YInSc3N5 (No. 8)
functional: r2SCAN
remark: doubtful: it includes the strain energy of another functional's geometry
energy of mixing from Y2Sc3N5 and In2Sc3N5 in the C2/m structure: -2.485 meV/atom